Calculated properties

[transition-state theory on r2SCAN+rVV10] bare tungsten(110), tetrakis(dimethylamido)hafnium adsorbed on a full inhibitor layer of HCOOH (bound by HCOOH → CHO2* + ½ H2; 7.4 per nm²), less one molecule per cell,, in-plane cell area 1.48 nm², pressure of the gas 10 Pa (remark: not checked against measurements; a better pose may have been missed; with estimated vibrations): log10 of the equilibrium site occupancy (fraction of sites) by the intact molecule at 250 °C, neglecting reactions = -7.0
[PBE0-D3(BJ)/SMD//B3LYP-D4] H3O⁺-mediated Si–N hydrolysis in the SiN_x cluster model Si(OH)3-NHSiF3 in aqueous acid, plus 3 explicit H2O, etchant conc. 1 M, proceeding associatively (remark: this method missed its lab check; the change with temperature is unreliable; probably too high, as the hydronium must stay beside the bond; ωB97M-V's Si-N barriers are far below those from measured etch rates): log10 of the pseudo-first-order Eyring rate constant per bond in s⁻¹ at 80 °C and 1 mol/L etchant = -0.8, log10 of the pseudo-first-order Eyring rate constant per bond in s⁻¹ at 160 °C and 1 mol/L etchant = -0.1
[r2SCAN] N at the Cu/TaN coincidence phase boundary, (111) plane of Cu against the Ta-terminated (0001) plane of WC-type TaN, 1 solute per 0.66 nm², 4:3 surface unit cell match, twist angle 30°, TaN strain -0.6% and -0.6% (remark: this method missed its lab check; an idealized interface, with no sites tried inside the TaN; the host has moments that may be an artifact; the conductor would break within itself first): Rice-Wang ΔW_sep per solute, solute retained on the cleaved Cu surface (< 0 embrittling) = 2.10 eV, ΔW_sep (solute on the Cu fracture surface) = 0.51 J m-2
[r2SCAN] aluminium [Fm-3m], under (001)[100] shear, all other stress components relaxed (remark: past the first instability in r2SCAN): lowest Christoffel eigenvalue ρv² over all propagation directions at 17.5% shear strain = -1.4 GPa
[r2SCAN + a Boltzmann size-effect model] RuSb [Pnma], (010) top surface, current in that plane and perpendicular to [100], single crystal with fully diffuse surfaces (remark: not checked against measurements; its bulk resistivity comes from a calculation that missed its lab check): line resistivity at 295 K (5 nm CD, aspect ratio 1) = 102 uOhm cm, line resistivity at 295 K (10 nm CD, aspect ratio 1) = 85.9 uOhm cm, line resistivity at 295 K (20 nm CD, aspect ratio 1) = 78.5 uOhm cm
[HSE06] an O vacancy in a stack of amorphous SiO2 between TiN(001) electrodes with 1.7 more O per nm², 1.9 Å from the electrode's outer plane at interface 2, at a site bonded to 1 Si + 1 Ti, 8.6×10¹³ per cm² (remark: one site in one model; not checked against measurements): formation energy at the metal gate Fermi level, chemical potential from O2 molecules = 4.99 eV, electrode scavenging energy for this O, substituting an interior N that is pushed to or towards the interface, negative if favorable = 3.42 eV, O scavenging energy with this site's O substituting at an already empty N site in the electrode (negative = energy gain) = 0.85 eV, ΔE_seg of O from this site to the nearer interface (negative = favourable) = 0.75 eV
[harmonic transition-state theory on RPBE//rev-vdW-DF2] surface reaction cyclo[C(CH3)CH2CH2CH2CH2](ads) → cyclo[C(CH3)CH2CH2CH2CH](ads) + H(ads) on Ru(0001): base-10 logarithm of the forward reaction rate constant in s⁻¹ at 200 °C = 11.6, base-10 logarithm of the forward reaction rate constant in s⁻¹ at 300 °C = 12.0, base-10 logarithm of the forward reaction rate constant in s⁻¹ at 400 °C = 12.2, log10 of the backward rate constant in site⁻¹ s⁻¹ at 300 °C and unit coverages = 5.5
[r2SCAN] amorphous Ga2O3, Ga atom (bonded to 5 O; 3.67 Å from the defect) at an O vacancy (charge 0; the missing O was bonded to 3 Ga; nearest metals Ga at 1.6 Å, Ga at 1.6 Å, Ga at 1.9 Å, Ga at 3.4 Å and Ga at 3.5 Å) (remark: not checked against measurements; a learned potential made the glass; with the core hole its sign may differ): initial-state Ga 1s core-level binding energy shift relative to the Ga average in the defect-free film = -0.17 eV, initial-state chemical shift of the Ga 1s XPS binding energy from the same atom's defect-free value = -0.02 eV
[r2SCAN+rVV10 on rev-vdW-DF2 geometries] bare Mo(110), ordered monolayer of the thiol C11H24S (R-SH → RS* + ½ H2, R = undecyl), 4.77 molecules per nm², 1 per cell (remark: this kind of calculation missed its lab check; such changes were mostly too negative): work function change upon coating = -2.21 eV
[transition-state theory with Eckart tunneling on PW6B95-D3(BJ)//ωB97X-D3(BJ)] the gas-phase ligand exchange Rh(CH2CHCH2)(CO)2 + BH3 → RhH(CO)2 + BH2CH2CHCH2 (remark: not checked against measurements; in ωB97M-V at 300 °C it's limited by the products' separation, so only an upper bound; overstated, as the saddle lies below the reactants): log10 k at 100 °C (high-pressure limit, k in cm³ molecule⁻¹ s⁻¹) = -19.3, log10 k at 200 °C (high-pressure limit, k in cm³ molecule⁻¹ s⁻¹) = -16.6, log10 k at 300 °C (high-pressure limit, k in cm³ molecule⁻¹ s⁻¹) = -14.8, log10 k at 400 °C (high-pressure limit, k in cm³ molecule⁻¹ s⁻¹) = -13.6
[HSE06] alpha-Al2O3 [R-3c], C on Al's site next to a vacancy of Al, charge +3, spin 5/2, about C1 symmetry, nucleus: O with 4 Al at 1.86 to 2.07 Å, 2.46 Å from the atom with the most spin: ¹⁷O A-tensor eigenvalue of smallest magnitude = 0.42 MHz, intermediate-magnitude principal value of the ¹⁷O hyperfine tensor = 1.39 MHz, oxygen-17 hyperfine interaction tensor eigenvalue farthest from zero = -14.3 MHz, core contribution to the ¹⁷O Fermi contact term = 4.53 MHz
[r2SCAN ΔSCF on r2SCAN+rVV10 geometries] clean (0001) surface of cobalt, C atom (bonded to O and Mo; one of 3 alike) of intact adsorbed Mo(CO)6, adsorbate coverage of 1.19 per nm² (remark: its lab check passed, but had no case like this; at best metastable, as a reacted form is lower): C 1s core-level binding energy (CLBE, Fermi-level reference, aligned to one measured peak) = 285.84 eV
[PBEsol] elemental iron [Im-3m], tensile axis ∥ [111], all other σ_ij = 0 (remark: past the first instability in PBEsol): frequency of the softest non-translational phonon mode in a small supercell under 25% tensile strain (negative values denote imaginary modes) = 2.88 THz
[RPBE//rev-vdW-DF2] reaction Ta(N(CH3)2)5(g) + 2 SiH4(g) → TaSi2(s) + 5 CH3NCH2(g) + 13/2 H2(g) (remark: this method missed its lab check, putting depositions too far uphill): electronic energy of reaction = 3.81 eV, reaction free energy at 200 °C with each gas at 1 bar = -2.87 eV, reaction free energy at 300 °C with each gas at 1 bar = -4.05 eV, reaction free energy at 400 °C with each gas at 1 bar = -5.25 eV
[RPBE//rev-vdW-DF2] reaction Mo((CH3)3CN)2(N(CH3)2)2* + H* → Mo((CH3)3CN)2(N(CH3)2)* + HN(CH3)2* on Si-terminated tetragonal MoSi2(112) (remark: the barrier may be far too high, as the path may not begin at the reactant's lowest pose): transition-state energy relative to the separately adsorbed reactants = 1.57 eV
[PBE0-D3(BJ)//ωB97X-D3(BJ)] gaseous SiFBrI2, name: bromofluorodiiodosilane: IP_vert = 9.52 eV, adiabatic ionization energy = 9.39 eV
[r2SCAN+rVV10] antiparallel PtS2/HfS2 heterobilayer (PtS2 on top) sliding from AbC AcB to AbC BaC stacking, sites labeled bottom to top, uppercase for anions and lowercase for cations, strained to the same lattice parameter (remark: not checked against measurements): sliding barrier (out of AbC AcB stacking) = 20.52 meV per unit cell, sliding barrier per area (out of AbC AcB stacking) = 1.856 meV/Å², sliding barrier (out of AbC BaC stacking) = 9.87 meV per unit cell, peak interlayer shear stress (out of AbC AcB stacking) = 404 MPa
[r2SCAN] an O vacancy in amorphous In-Ga-Zn oxide (In:Ga:Zn = 2:1:1) (remark: a learned potential made the glass; probably too shallow; leaves out levels buried in the valence band; some of its traps are shallow in r2SCAN, and may ionise in a larger cell): σ(occupied KS defect level) over sites, q = 0 = 0.27 eV
[r2SCAN ΔSCF on r2SCAN+rVV10 geometries] SiO2(101) (α-cristobalite, single SiOH: 4.9 nm⁻²), N atom (in C6H16HfN2; bonded to 2 C and Hf; one of 2 alike) of the adsorbed product of the step O-Hf(NEtMe)3* + H → O-Hf(NEtMe)2* + HNEtMe (earlier: Hf(NEtMe)4 binds at O-H and loses NEtMe as HNEtMe), adsorbate coverage of 0.61 per nm² (remark: not checked against measurements; the product may have lower forms): XPS chemical shift of N 1s referenced to N bonded to 2 C and one Hf in TEMAHf vapor = 0.08 eV, N 1s core-level shift in the initial-state approximation, referenced to N bonded to 2 C and one Hf in the free Hf(NEtMe)4 molecule = 0.58 eV, N 1s BE shift due to core-hole screening, relative to N coordinated by 2 C and Hf in gas-phase TEMAH = -0.50 eV
[r2SCAN-D4/SMD//B3LYP-D4] the aqueous cleavage of the Ge-H bond of GeH3-H by OH⁻, 3 further explicit waters, etchant at 1 mol/L, associative path (remark: this method missed its lab check): free energy of the pre-reaction complex with respect to the isolated reactants at 25 °C = 29.6 kJ mol⁻¹, G(first intermediate, adduct) − G(separated reactants) at 25 °C = 105.2 kJ mol⁻¹, G(INT2) − G(separated reactants) at 25 °C (bond broken, new group on the center) = 103.2 kJ mol⁻¹, G_rel of the 3rd TS (H transfer, T = 25 °C, zero at separated reactants) = 99.8 kJ mol⁻¹, G_rel of the product complex (25 °C, reference: infinitely separated reactants) = 10.2 kJ mol⁻¹
[a collision-limit estimate on ωB97M(2)//PBE0-D3(BJ)] gas-phase reaction ZrCl2(OiPr)2 → ZrCl2(OiPr) + OiPr (remark: not checked against measurements): maximum possible log10 k∞ at 200 °C, k∞ in s⁻¹ = -34.3, maximum possible log10 k∞ at 300 °C, k∞ in s⁻¹ = -24.8, maximum possible log10 k∞ at 400 °C, k∞ in s⁻¹ = -18.1
[r2SCAN+rVV10//rev-vdW-DF2] Al(N(CH3)2)I2 adsorbed on Al-terminated θ-CuAl2(001) (remark: the same calculation in rev-vdW-DF2 missed its lab check): E_ad (negative = bound) = -2.56 eV, ΔE_f (vs. Al(s), CH4(g), NH3(g), HI(g), H2(g)) = -2.73 eV
[DD-PBE0 + transition-state theory with r2SCAN prefactors] hydrogen interstitial (H_i) in low-density amorphous InGaZnO4, density 5.24 g/cc, structure 3, 168 atoms per cell (remark: a learned potential made the glass; the activation energy is too high, to judge by measurements): E_a of defect diffusion in charge state +1, 100–400 °C = 1.21 eV, log10 of the frequency factor D_0 for diffusion in cm²/s, charge +1, 100–400 °C = -2.4
[r2SCAN+rVV10] vacuum-separated HfO2 (011) slab containing 12 cation planes and constructed from the non-centrosymmetric orthorhombic structure (space group Pca2_1), spontaneous polarization along c, (1×2) supercell, 1 O²⁻/74 Å² shifted from the − face to the + face (remark: not checked against measurements): cation interlayer relaxation Δd_7,8 vs. bulk (counted from the P+ surface) = -0.5 %, cation interlayer relaxation Δd_8,9 vs. bulk (counted from the P+ surface) = 0.8 %, cation interlayer relaxation Δd_9,10 vs. bulk (counted from the P+ surface) = -1.2 %, cation interlayer relaxation Δd_10,11 vs. bulk (counted from the P+ surface) = 5.0 %, cation interlayer relaxation Δd_11,12 vs. bulk (counted from the P+ surface) = -9.7 %